DFT results

formula  case  functional  remark  log10 of the reverse rate constant in s⁻¹ (250 °C)
bare TiN(100)  reaction Ru(dmbd)(CO)3 → Ru(dmbd)(CO)2* + CO* (Ru(dmbd)(CO)3 = tricarbonyl(2,3-dimethylbutadiene)ruthenium) at a full inhibitor layer of butanal (bound by butanal → C4H7O* + ½ H2; 5.6 per nm²), less one molecule per cell,, 1.78 nm² cell, gas at 10 Pa  transition-state theory on r2SCAN+rVV10  not checked against measurements; a higher saddle may lie on the way; a spectator ligand has slipped on or left its metal; a structure isn't fully relaxed; from a constrained structure, not a true saddle; with estimated vibrations  11.2